compound & case & method & remark & result \\
\hline
W(110) (clean surface) & reaction [C4H10N]* + MoCl5 → Cl* + [C4H10N]MoCl4* at a full inhibitor layer of butylamine (bound by BuNH2 → C4H10N* + ½ H2; 6.1 per nm²), less one molecule per cell,, 1.48 nm² supercell & r²SCAN+rVV10 & not checked against measurements & reaction energy before product desorption, relative to the separated reactants -3.29 eV; reaction energy between isolated reactants and isolated products 0.05 eV \\
the reaction Al(CH3CH(CH2)CH3)F* → AlF* + CH3CH(CH2)CH3* on Al-terminated γ-TiAl(110) & - & rev-vdW-DF2 & - & aluminum-carbon distance in the activated complex (bond being broken) 2.68 Å; magnitude of the TS imaginary frequency with the slab atoms held fixed 39 cm-1; q_Bader(ads) at the TS -0.94 e; E_ZPE(TS) − E_ZPE(IS) -0.01 eV \\
Cl-Si(100) surface (2×1, 1 Cl on each dimer atom) & etch step (*Ge)(*Si)(*SiCl)SiCl + HCl(g) → (*Ge)(*SiCl)SiCl2 + *SiH (HCl breaking the Si-Si back bond; Ge in place of one of the site's Si neighbours), 1.18 nm² surface cell & HSE06-D3(BJ)//r²SCAN+rVV10 & r2SCAN+rVV10 missed its lab check on barriers; a higher saddle may lie on the way & activation barrier relative to the adsorbed reactants 1.73 eV; TS energy relative to isolated reactants 1.57 eV; backward barrier 1.39 eV; effective activation energy E_a,eff (greatest rise from any state to any later state) 1.73 eV \\
gas-phase dissociative electron attachment e⁻ + TiCl4(PMe3) → TiCl3(PMe3) + Cl⁻ & - & B2GP-PLYP-D3(BJ)//ωB97X-D3(BJ) & not checked against measurements & 0 K thermochemical threshold energy -0.07 eV \\
unsupported (001) nanosheet comprising 8 cationic layers of orthorhombic Pca21-Hf0.5Zr0.5O2 & polar axis along c, alternating Hf and Zr planes, clean surfaces labeled by the as-cut polarization & LDA on r²SCAN+rVV10 geometries & not checked against measurements & energy of the uncleaved crystal above the bulk monoclinic phase (space group P21/c) 43.9 meV per cation \\
process H2O2 + InCl2(PH2)(H2O) → H2O + InCl2(OPH2)(H2O) in the aqueous phase & 1 molar in pure water, molecules treated as undissociated, explicit solvent omitted & r²SCAN-D4/SMD//B3LYP-D4 & checked against only a few measurements & reaction Gibbs energy Δ_rG at 25 °C -276.4 kJ mol⁻¹ \\
amorphous indium-zinc oxide (5:1 In:Zn) & H atom (of a hydroxyl; nearest O at 0.971 and 2.20 Å; its O has Zn at 2.01 Å (which has 4 O), In at 2.12 Å (5 O)) at interstitial H (charge -1; as a hydroxyl; nearest metals Zn at 2.4 Å, Zn at 2.5 Å, In at 2.7 Å, In at 2.7 Å and In at 3.5 Å) & r2SCAN meta-GGA & such values missed their lab check, which had only other elements; a learned potential made the glass; it may ionize in a larger cell; metals trap two of the electrons, and in HSE06 such forms are almost never as stable as charge +1; includes a lasting rearrangement of the glass & NQCC C_Q for ²H 0.281 MHz; η_Q 0.03 \\
unsupported (100) nanosheet comprising 6 cationic layers of orthorhombic Pca21-Hf0.5Zr0.5O2 & polar axis c, Hf and Zr in alternate planes, 1×2 cell, bare, doped with 2 Gd for Hf and 1 O vacancy per 51 Å² cell, dopants in the second cation layer at the face with the lower vacuum level before doping & one-shot HSE06 on r²SCAN+rVV10 orbitals and geometries & not checked against measurements; the doped film is only metastable & ΔE_sol (host + bixbyite Gd2O3 → doped host + monoclinic HfO2) 0.560 eV per Gd \\
a-InGaZnO (In:Ga:Zn = 1:3:2) & O atom (bonded to 1 In, 2 Ga and 1 Zn; 2.50 Å from the defect) at an O vacancy (charge 0; the missing O was bonded to 1 In and 3 Ga; nearest metals Ga at 1.4 Å, Ga at 1.5 Å, Ga at 2.4 Å, In at 2.4 Å and Ga at 3.2 Å) & HSE06 on r²SCAN geometries & such values missed their lab check; a learned potential made the glass & C_Q(¹⁷O) 3.11 MHz \\
Mo(321) with adsorbed MoOBr3 & - & RPBE//rev-vdW-DF2 & the same calculation in rev-vdW-DF2 missed its lab check; some starts fell apart, so it may be short-lived & adsorption energy ΔE_ads (exothermic negative) -4.70 eV; formation energy relative to Mo(s), HBr(g), H2O(g) and H2(g) -5.62 eV \\
the reaction Rh(CH2CCH2)(CO)2* → Rh(CO)2* + CH2CCH2* on Si-terminated MnP-type RhSi(011) (axes b < a < c) & - & optB88-vdW//rev-vdW-DF2 & the same calculation in rev-vdW-DF2 missed its lab check & activation energy from the adsorbed reactant 0.96 eV \\
oxygen-vacancy–nitrogen complex near the amorphous SiO2/amorphous InGaZnO4 interface (model no. 2) & 6.6 Å deep in a-InGaZnO4, measured from interface 1 & HSE06 hybrid DFT & one site in one model & total spin magnetisation in charge state +2 1 μ_B; minimum bond length at the N atom (N–O bond), charge state +2 1.312 Å; IAO atomic charge of N for the defect in charge state +2 -0.28 e; maximum on-site spin moment from Hirshfeld partitioning, on N, charge state +2 0.56 μ_B \\